Calculated properties

- α-cristobalite SiO<sub>2</sub>(101) slab bearing 4.9 single silanols (≡Si-OH) per square nanometer of surface, band of the Hf-Cl stretch of Cl bonded to Hf (2 modes per cell) at the reacting site after the step O-HfCl3* + H2Se → O-HfCl2(SeH)* + HCl (earlier: HfCl4 binds at O-H and loses Cl as HCl), 1.6 nm² per periodic cell: HSE06-D3(BJ) (remark: the product may have lower forms) average bond length for the stretching mode 2.337 Å